{"formula": "cubic In₂O₃", "case": "molybdenum-fluorine pair (Mo_In–Fᵢ), charge 0, spin 1, on the In site with 6 O at a mean 2.19 Å, about C1 symmetry, nucleus: Mo with 6 O at 1.96 to 2.17 Å and 1 F at 2.07 Å, part of the defect and with the most spin", "xc": "DD-PBE0 on HSE06 geometries", "remark": "transition-metal guests' couplings missed their lab check; the orbital term is left out, and may be large", "isotropic ⁹⁵Mo hyperfine coupling a [MHz]": 91.7, "molybdenum-95 axial hyperfine coupling b (A∥ = a + 2b) [MHz]": -11.2}
{"formula": "rutile TiO₂", "case": "molybdenum incorporated on the titanium sublattice (Mo_Ti), charge +1, spin 1/2, about Cs symmetry, nucleus: Mo with 6 O at 1.79 to 2.09 Å, part of the defect and with the most spin", "xc": "PBEsol on HSE06 geometries", "remark": "transition-metal guests' couplings missed their lab check; its structure isn't quite that of the measured centre; the orbital term is left out, and may be large", "isotropic ⁹⁵Mo hyperfine coupling a [MHz]": 36.1, "molybdenum-95 axial hyperfine coupling b (A∥ = a + 2b) [MHz]": 26.7}
{"formula": "wurtzite AlN", "case": "molybdenum incorporated on the aluminum sublattice (Mo_Al), charge -1, spin 2, about C1 symmetry, nucleus: Mo with 4 N at 2.11 to 2.18 Å, part of the defect and with the most spin", "xc": "PBEsol on HSE06 geometries", "remark": "transition-metal guests' couplings missed their lab check; the orbital term is left out, and may be large", "isotropic ⁹⁵Mo hyperfine coupling a [MHz]": 32.8, "molybdenum-95 axial hyperfine coupling b (A∥ = a + 2b) [MHz]": 8.28}
{"formula": "α-Al₂O₃", "case": "molybdenum incorporated on the aluminum sublattice (Mo_Al), charge +1, spin 1, about C1 symmetry, nucleus: Mo with 6 O at 1.94 to 2.05 Å, part of the defect and with the most spin", "xc": "r2SCAN on HSE06 geometries", "remark": "transition-metal guests' couplings missed their lab check; the orbital term is left out, and may be large", "isotropic ⁹⁵Mo hyperfine coupling a [MHz]": 84.6, "molybdenum-95 axial hyperfine coupling b (A∥ = a + 2b) [MHz]": -12.3}